formula & space group & functional & average distance between Si and its 2 nearest neighbours [Å] \\
\hline
Si$_2$COS & Cc & GGA-PBE & 1.728 \\